{"formula": "HfSc₂Mg₂", "sg": "I4/mmm", "xc": "PBEsol", "electronic density of states near the Fermi level (within about 0.2 eV) [states/eV per atom]": 0.876}